Computed values

With DFT-HSE06, we obtain for the (11-20) facet of Mg2Cd3S3Te2 (R3m, rhombohedral) (d_slab = 4.3 Å) a calculated smallest valence-to-conduction band gap at the same k-point of 3.332 eV.